Simulation summary

rev-vdW-DF2//r2SCAN+rVV10 predicts that the reaction [CHO2]* + MoCl5 → Cl* + [CHO2]MoCl4 at a full inhibitor layer of HCOOH (bound by HCOOH + OH* → CHO2* + H2O; 4.1 per nm²), less one molecule per cell, on amorphous SiO2 with 4.1 OH per nm² (1.45 nm² cell) (remark: not checked against measurements; a higher saddle may lie on the way; an unconfirmed saddle; one patch of a glass that a learned potential made; the slab has a lower form) has an E_TS relative to the separated reactants of 0.25 eV and a transition-state energy relative to the adsorbed state of 1.05 eV.

optB88-vdW//r2SCAN+rVV10 predicts that the reaction Ru(dmbd)(CO)3 → RuC9H10O3(NH2)* (in which the surface's Si-N bond parts, with what it took from the surface in brackets; Ru(dmbd)(CO)3 = tricarbonyl(2,3-dimethylbutadiene)ruthenium) at a full inhibitor layer of acetic acid (bound by AcOH + NH2* → C2H3O2* + NH3; 4.3 per nm²) on non-crystalline Si3N4 with 4.3 surface NH2 and 4.3 surface NH per square nanometer (1.16 nm² of surface per supercell) (remark: not checked against measurements; its edge-sharing tetrahedra may be unusually reactive; one patch of a glass that a learned potential made; the slab has a lower form) has an E_TS relative to the separated reactants of 0.81 eV, a transition-state energy relative to the adsorbed state of 1.73 eV, a ΔE_TS, inhibited minus uninhibited surface, each at its best site of -0.04 eV and an energy change of reaction from isolated reactants to adsorbed products of -0.66 eV.

rev-vdW-DF2//r2SCAN+rVV10 gives the reaction Ru(EtCp)2 → C14H17Ru* + H* (by C-H scission; Ru(EtCp)2 = bis(ethylcyclopentadienyl)ruthenium) at a full inhibitor layer of trichloro(propyl)silane (bound by Si(nPr)Cl3 → SiC3H7Cl* + 2 Cl*; 1.3 per nm²), less one molecule per cell, on bare Ru(0001) surface (1.57 nm² of surface per supercell) (remark: not checked against measurements) an E_TS relative to the separated reactants of -2.00 eV, a transition-state energy relative to the adsorbed state of 0.38 eV, a ΔE_TS, inhibited minus uninhibited surface, each at its best site of -0.17 eV and an energy change of reaction from isolated reactants to adsorbed products of -2.70 eV.